Computed values

orthorhombic ScSi8Y7 (Pmm2, orthorhombic) (middle pair) was studied in GAM, where its electronic DOS in a window of about ±0.4 eV centered on the Fermi energy equals 0.521 states/eV per atom. TaSn3SSe7 (Pm) was studied in HSE03, where its electronic DOS in a window of about ±0.4 eV centered on the Fermi energy equals 0.145 states/eV per atom. Fe at the Co position in tetragonal CoNbRu5Ta (P4/mmm, tetragonal) (1 in 4) was studied in HSE, where its electronic DOS in a window of about ±0.4 eV centered on the Fermi energy equals 0.641 states/eV per atom, its spin polarization near E_F equals 2.19 % and its maximum atom-resolved spin moment equals 3.261 Bohr magnetons. Within LAK, In at the Al position (site 6 of 10) in trigonal AgAl5 (P3m1, trigonal) (1 in 40) is found to have an electronic DOS in a window of about ±0.4 eV centered on the Fermi energy of 0.342 states/eV per atom.